K7O2Cl3 (I4/mmm)
functional: r2SCAN+rVV10 shifted to the HSE06 gap
RI (long-wavelength limit): 1.57
ε_∞: 2.47
n at 589 nm: 1.62
static electronic birefringence: 0.016
birefringence at 589 nm: 0.010
direct absorption edge (α = 1 μm⁻¹): 2.36 eV

BiTl3Cl6 (No. 84)
functional: r2SCAN+rVV10
CBM effective mass: 0.55 m_e

In4HgBr4 (No. 12)
functional: r2SCAN with spin–orbit coupling
spin splitting ΔE_VB: 0.00 meV
valence-band spin-splitting strength α_v: 0.00 eV Å
spin-orbit-induced spin splitting in the conduction band: 0.00 meV
SOC-induced spin-splitting parameter α (conduction band): 0.00 eV Å

RhMgLiH6 (No. 215)
functional: r2SCAN meta-GGA
NN Rh–H separation: 1.63 Å
NN Mg–H separation: 2.31 Å
NN Li–H separation: 2.34 Å